First-principles data

crystal  symmetry  case  functional  remark  result
amorphous TiO2 with 4.1 OH per nm²  -  reaction O-H* + Hf(NMe2)4 → O-Hf(NMe2)3* + HNMe2 (Hf(NMe2)4 = tetrakis(dimethylamido)hafnium) at a full inhibitor layer of acetic acid (bound by AcOH + OH* → C2H3O2* + H2O; 4.1 per nm²), less one molecule per cell,, 1.46 nm² cell, gas at 10 Pa  transition-state theory on rev-vdW-DF2//r2SCAN+rVV10  not checked against measurements; from a constrained structure, not a true saddle; one patch of a glass that a learned potential made; with estimated vibrations  log10 of the net turnover frequency in s⁻¹ at 150 °C, neglecting competing reactions 4.1; log10 of the net turnover frequency in s⁻¹ at 250 °C, neglecting competing reactions 3.3; log10 of the net turnover frequency in s⁻¹ at 350 °C, neglecting competing reactions 1.9
rutile TiO2 with 1 In for Ti and 1 Sb for Ti in 8 formula units  -  lowest arrangement found, stress-free, space group Cm, the ideal rutile cell's axes a ≤ b, single domain at 0 K and fixed strain  r2SCAN+rVV10 with PBEsol's Born charges and ε∞  this method missed its lab check; the cell is polar, so this may be a frozen ferroelectric's response; undoped rutile TiO2 comes out much too soft  average static permittivity ⟨εs⟩ 106; static dielectric constant along a 84.6; static relative permittivity along the b axis 84.6; static permittivity εc 150
pristine Cu(111)  -  reaction RuO4 → RuO3* + O* at a full inhibitor layer of pyrrole (bound by pyrrole → C4H4N* + ½ H2; 4.0 per nm²), 1.48 nm² cell, gas at 10 Pa  transition-state theory on optB88-vdW//r2SCAN+rVV10  not checked against measurements; its electronic state is in doubt; the inhibitors move aside, over an unknown barrier; the product can fall back, so it assumes a further step that takes 1 s; with estimated vibrations  log10 of the net turnover frequency in s⁻¹ at 150 °C, neglecting competing reactions -7.7; log10 of the net turnover frequency in s⁻¹ at 250 °C, neglecting competing reactions -6.1; log10 of the net turnover frequency in s⁻¹ at 350 °C, neglecting competing reactions -5.0
bixbyite In2O3  Ia-3  interstitial Fe, charge +3, 5 unpaired electrons  HSE06 hybrid DFT  -  minimum principal value of the onsite force-constant tensor Φii of the iron atom 13.4 eV/Å²; on-site force constant of Fe along the intermediate principal axis 13.4 eV/Å²; on-site IFC of Fe (stiffest axis) 15.3 eV/Å²
amorphous In-Zn oxide (In:Zn = 2:1)  -  O atom (bonded to 3 In and 1 Zn; 2.65 Å from the defect) at interstitial H (charge -1; as a hydroxyl; nearest metals Zn at 2.6 Å, In at 2.7 Å, In at 2.8 Å, Zn at 2.9 Å and In at 3.1 Å)  LAK on r2SCAN geometries  such values missed their lab check; a learned potential made the glass; it may ionize in a larger cell; metals trap two of the electrons, and in HSE06 such forms are almost never as stable as charge +1  ¹⁷O quadrupolar coupling constant C_Q 3.45 MHz
rutile SnO2  P4_2/mnm  nitrogen on the oxygen site, charge 0, spin 1/2, about C2v symmetry, nucleus: Sn with 5 O at 2.03 to 2.07 Å and 1 N at 2.10 Å, 2.1 Å from the atom with the most spin  HSE06 hybrid DFT  the isotropic part lacks core polarization  A(¹¹⁹Sn) principal value (smallest in magnitude) 301 MHz; principal ¹¹⁹Sn hyperfine coupling constant of intermediate magnitude 306 MHz; largest-magnitude ¹¹⁹Sn A-tensor principal component 332 MHz
Sb substituted on the Si site in the B20 CoSi(001)/O-terminated low-quartz SiO2(0001) coincidence interface  -  substituting on the most compressed Si site, one solute atom per 1.54 nm², matched at 8:7 surface cells, rotated by 0°, SiO2 strained by 2.9% and 1.8%  r2SCAN meta-GGA  not checked against measurements; an idealized interface, with no sites tried inside the SiO2; the partner has distorted; the host has moments that may be an artifact; the interface was relaxed in a higher electronic state  segregation energy from substitutional solution in the CoSi bulk (negative when the solute is bound) -0.48 eV
GaAs  F-43m  in shear on (110) along [1-10], other stresses relaxed  r2SCAN meta-GGA  -  interatomic distance of the most elongated Ga-As neighbor pair at 0% applied shear strain 2.455 Å; interatomic distance of the most elongated Ga-As neighbor pair at 1.4% applied shear strain 2.455 Å; interatomic distance of the most elongated Ga-As neighbor pair at 3.5% applied shear strain 2.456 Å; interatomic distance of the most elongated Ga-As neighbor pair at 7% applied shear strain 2.458 Å; interatomic distance of the most elongated Ga-As neighbor pair at 10.5% applied shear strain 2.461 Å; interatomic distance of the most elongated Ga-As neighbor pair at 14% applied shear strain 2.465 Å
individual Ar atom on a defect-free, free-standing trigonal prismatic (1H) MoS2 monolayer  -  -  HSE06-D3(BJ) on r2SCAN+rVV10 geometries  r2SCAN+rVV10 missed its lab check on the few such cases measured; partly strain, at r2SCAN+rVV10's lattice constant  ΔETS for permeation (vs. free gas) 13.40 eV; penetration barrier relative to the physisorption minimum 13.53 eV
low-density amorphous structure of InGaZnO4 at 5.53 grams per cubic centimetre  -  H atom (neighbours Ga at 1.63 Å (which has 3 O), Zn at 1.76 Å (4 O); nearest O at 2.48 and 2.71 Å) at an O vacancy holding one H (charge +1; as H on metal; the missing O was bonded to 1 Ga and 2 Zn; nearest metals Zn at 2.1 Å, Ga at 2.2 Å, Zn at 2.5 Å, Zn at 3.3 Å and Ga at 3.8 Å)  r2SCAN meta-GGA  such values missed their lab check, which had only other elements; a learned potential made the glass; includes a lasting rearrangement of the glass  nuclear quadrupole coupling constant C_Q of ²H 0.077 MHz; electric field gradient asymmetry parameter 0.26
diamond (C)  -  substitutional antimony atom, charge +1, no free-carrier scattering, 1e20 defects/cm³  HSE06 (partly with r2SCAN force constants) + T-matrix and Boltzmann transport  the same calculation in r2SCAN missed its lab check on dopants that give free carriers; from a small supercell, whose images affect the defect strongly  κ_lat at 300 K with the defects modeled as pure mass disorder 563 W/mK; κ_lat at 300 K with the defect modeled as a pure force-constant perturbation 1040 W/mK
CH2C* on Ir(111)  -  -  r2SCAN+rVV10//rev-vdW-DF2  the same calculation in rev-vdW-DF2 missed its lab check  formation energy with CH4(g) and H2(g) as reference states 1.41 eV
gaseous Zr(NMe2)(OH)⁺  -  doublet, cation of: (dimethylamido)(hydroxo)zirconium  ωB97X-D3(BJ)  -  Zr partial atomic charge (Hirshfeld) 0.96 e; NMe₂ fragment Hirshfeld charge 0.14 e; total Hirshfeld charge on the hydroxido ligand -0.10 e; Hirshfeld spin on Zr 0.97; integrated spin density on the dimethylamido moiety (Hirshfeld partitioning) 0.01; spin population (Hirshfeld) of the hydroxido ligand 0.01
hexagonal wurtzite GaN having Be on 12.5% of its cation sites and compensating vacancies on 4.17% of its N sites  -  stress-free, one quasi-random Ga42Be6N46 cell, uniform polarization reversal through the layered hexagonal structure  DFT (PBEsol)  not checked against measurements  ΔEsw (switching barrier) 428.0 meV per formula unit; end-point energy difference of the switching path (final minus initial) at fixed dopant arrangement 25.7 meV per formula unit; spontaneous polarization Ps (half the switched charge along c) 128.8 μC/cm2
H_i near the interfaces of the ZrO2/SiO2/Si(001) stack  -  6.5 Å into the Si from interface 1, the upper (001) face of Si against SiO2, bonded to 2 Si at charge +1, bonded to 1 Si at charge -1  HSE06 hybrid DFT  one site in one model; its depth differs with its charge; this method missed its lab check; includes rebonding  mass-weighted atomic displacement on charge capture or emission, ΔQ (+1/-1) 4.9 amu^½ Å
gaseous CuS⁺  -  cation of: copper monosulfide  ωB97M-V//ωB97X-D3(BJ)  -  spin multiplicity of the ground state 3
gas-phase reaction Co(iPr-amd)2 → Co(CH3CH(CH3)NC(CH3)NCHCH3)(iPr-amd) + CH3  -  iPr-amd: N,N'-diisopropylacetamidinate  a collision-limit estimate on r2SCAN-D4//PBE0-D3(BJ) with Lindemann falloff  not checked against measurements; a ground state's spin is unsure  log₁₀ kub (s⁻¹), upper bound at T = 300 °C and p(N2) = 100 Pa -4.1
theta-Al2O3  -  hafnium on the aluminum site, in its lowest form at each charge  HSE06 hybrid DFT  not checked against measurements  (0/+1) charge transition level above the VBM 5.66 eV; d(ET − EV)/dp, +1/0 level 6 meV/GPa; pressure coefficient of EC − ε(+1/0) 40 meV/GPa
an isolated pair of neutral Se and Hf atoms  -  lowest electronic state found, head-on collision, by centre-of-mass energy  scalar-relativistic ωB97M-V  not checked against measurements  minimum approach distance at an energy of 1000 eV 0.670 Å; minimum approach distance at an energy of 3000 eV 0.4944 Å
vacant O site in amorphous In–Ga–Zn oxide (In:Ga:Zn = 1:2:1)  -  171-atom sample no. 5, Fermi level at the conduction band minimum, against ½O2  HSE06 (relaxed in HSE06)  a learned potential made the glass; not checked against measurements; corrected for the glass's own relaxation  E_f at the most stable site (q = +2) 2.95 eV; E_f at the most stable site (q = 0) 2.30 eV
the second intermediate in the aqueous cleavage of the Ge-H bond of Ge(SiH3)(OH)2-H (a cluster model of SiGe) by OH⁻  -  3 further explicit waters, etchant at 1 mol/L, associative path; at this point: with the bond broken and a new group on the center  ωB97M-V/SMD//B3LYP-D4  -  charge of the central Ge in Knizia's intrinsic atomic orbital scheme 1.29 e; leaving H atom charge (IAO) -0.54 e
gaseous MoCl5(NHMe)  -  name: pentachloro(methylamido)molybdenum  ωB97M-V without VV10//ωB97X-D3(BJ)  -  dipole moment μ 4.64 D
the gas-phase dissociative electron attachment e⁻ + C2F3Br → CFBrCF + F⁻  -  parent molecule: bromotrifluoroethylene  B2GP-PLYP-D3(BJ)//ωB97X-D3(BJ)  not checked against measurements  thermochemical reaction threshold ΔE(0 K) 1.99 eV
gaseous Ni(MeCp)⁻  -  triplet, anion of: (methylcyclopentadienyl)nickel  ωB97X-D3(BJ)  a ground state's spin is unsure  ZPE correction 2.952 eV